| formula | system | method | remark | net number of Rh atoms deposited per unit area per cycle at 200 °C [atoms/nm²] |
|---|---|---|---|---|
| Rh(100) surface under thermal ALD of Rh with [RhCl(CO)2]2 and Si2H6 supplied in turn | doses: 10 Pa for 2 s then 100 Pa for 10 s, with 5 s purges | a mean-field microkinetic model on r²SCAN+rVV10//rev-vdW-DF2 (worse than guessing on published processes) | this model missed its lab check; the model has no sink for the precursor's carbon, so any that stays limits growth; some by-products' volatility is assumed; unlimited, CVD-like growth from an endless supply of gas, with solid Rh2Si favoured; growth counts as unlimited only by its amount, and may be saturated | 31 |